Crystal, Case, Theory, Remark, Result
SiO₂ on the polar planes of GaN, "Ga dangling bond (backed by three N) with Si in place of the Ga (charge +1; spin moment 1 μB; 0.9 Å into the GaN from the interface at the Ga face (0001) of GaN; nearest its centre are Si at 0.0 Å, N at 1.8 Å and N at 1.8 Å) in a stack", PBEsol on HSE06 geometries, atoms' shifts narrowly missed their lab check; one small model of the interface, "initial-state contribution to the defect-induced N 1s binding-energy shift ΔE_B, averaged over 2 atoms 1.8 Å from the defect center (algebraically lower of 2 distinct shifts at that distance) 0.94 eV; defect-induced N 1s core-level binding energy shift (initial-state approximation, single atom at 1.8 Å from the defect centre, higher-valued of 2 groups there) 1.06 eV; defect-caused initial-state shift of the Ga 2p binding energy averaged over the 4 atoms 3.1 Å from the defect's center that form the 3rd highest-valued of 3 sorts there 0.59 eV; defect-induced initial-state Ga 2p core-level shift averaged over 2 atoms at 3.1 Å from the defect centre, 2nd highest of the 3 groups at that distance 0.66 eV; initial-state Ga 2p core-level shift (CLS) in binding energy due to the defect for a single atom at 3.1 Å from its centre (highest in value of 3 inequivalent sites there) 0.75 eV; initial-state N 1s XPS shift produced by the defect at a single atomic site 3.2 Å from its center 0.45 eV"
Si₃N₄ on the polar planes of GaN, "N vacancy (charge -1; 3.3 Å into the GaN from the interface at the N face (000-1) of GaN; nearest its centre are Ga at 1.7 Å, Ga at 1.8 Å and Ga at 1.9 Å) in a stack", PBEsol on HSE06 geometries, atoms' shifts narrowly missed their lab check; one small model of the interface, "defect-induced ΔE_B(N 1s) (initial state, averaged over 2 atoms 3.1 Å from the defect center, higher of 2 distinct values there) -0.23 eV; initial-state contribution to the defect-induced N 1s binding-energy shift ΔE_B, averaged over 2 atoms 3.2 Å from the defect center (algebraically lower of 2 distinct shifts at that distance) -0.45 eV; defect-induced ΔE_B(N 1s) (initial state, averaged over 2 atoms 3.2 Å from the defect center, higher of 2 distinct values there) -0.34 eV; initial-state N 1s core-electron binding energy shift (ΔCEBE) induced by the defect on one atom lying 3.3 Å from its centre, the lower in value of 2 classes at that radius -0.47 eV; defect-induced N 1s core-level binding energy shift (initial-state approximation, single atom at 3.3 Å from the defect centre, higher-valued of 2 groups there) -0.41 eV; initial-state Ga 2p XPS shift produced by the defect at a single atomic site 3.3 Å from its center -0.38 eV"
amorphous Al₂O₃ capacitor with TaN(001) electrodes and 4.8 excess O atoms per nm², "N vacancy (4.4 Å into the electrode from the electrode's outer plane; nearest its centre are Ta at 1.8 Å, Ta at 1.9 Å and Ta at 2.1 Å) in a stack", PBEsol on r2SCAN geometries, "atoms' shifts narrowly missed their lab check; one small model of the interface; the stack has a lower, rebuilt form", "defect-induced N 1s core-level binding energy shift (initial-state approximation, single atom at 3.0 Å from the defect centre, higher-valued of 2 groups there) 0.06 eV; defect-induced chemical shift of the nitrogen 1s binding energy (initial state, one atom, 3rd highest value among 3 environments at 3.1 Å from the defect centre) -0.18 eV; change in N 1s binding energy on introducing the defect (initial-state model, single-atom value, 2nd highest among 3 kinds of site 3.1 Å from the defect centre) 0.00 eV; initial-state N 1s core-level shift (CLS) in binding energy due to the defect for a single atom at 3.1 Å from its centre (highest in value of 3 inequivalent sites there) 0.21 eV; initial-state contribution to the defect-induced N 1s binding-energy shift ΔE_B, averaged over 2 atoms 3.2 Å from the defect center (algebraically lower of 2 distinct shifts at that distance) -0.31 eV; defect-induced N 1s core-level binding energy shift (initial-state approximation, single atom at 3.2 Å from the defect centre, higher-valued of 2 groups there) -0.24 eV"